Calculated properties

Q: What does vdW-DF2 give for monoclinic In2HfSiO7 in Cm?
A: The volume is 15 Å³ per atom.

Q: What does rVV10 give for a neutral native tellurium interstitial in trigonal GeBi4Te7 in P-3m1 (36-site supercell, all Δμ = 0 relative to the elemental phases) (remark: doubtful)?
A: The formation energy is 1.9 eV.

Q: What does DFT (PBEsol) give for indium replacing lead in rhombohedral MgAu2PbSn2 in R3m (sublattice concentration 1/4)?
A: The substitution energy is -0.3 eV.

Q: What does DFT (PBE) give for triclinic Y2AlPbSi2 in P-1?
A: The density of states within about 0.4 eV of the Fermi level is 0.431 states/eV per atom.

Task: estimate the DFT (PBE) result for orthorhombic Hf2TeSO10 in Pmc2_1.
Answer: electron effective mass 1.04 electron masses

Task: estimate the r²SCAN+D3(BJ) result for monoclinic Sb4S3Te2Se in Pm.
Answer: volume 28 Å³ per atom

Task: estimate the SevenNet-0 (machine-learned potential) result for a neutral native titanium interstitial in trigonal HfTiS2Se2 in P-3m1 (24-site supercell, all Δμ = 0 relative to the elemental phases) (remark: doubtful: it includes the strain energy of another functional's geometry).
Answer: formation energy -2.3 eV

Task: estimate the DFT-LDA result for the (110) surface of WAs in I41md (7.1 Å film).
Answer: work function 4.7 eV